{"compound": "tetragonal CaLaRu2Sn2 intermetallic", "space_group": "P4mm", "system": "(001) biaxial strain, ε = +4.5%", "method": "r2SCAN+SOC", "density of states within about 0.2 eV of the Fermi level [states/eV per atom]": 0.551, "energy relative to the unstrained cell [meV/atom]": 52.94, "mean in-plane stress, positive in tension [GPa]": 7.268}
{"compound": "NiWSe4", "space_group": "P2/c", "method": "PBEsol", "elastic Debye temperature [K]": 260.9}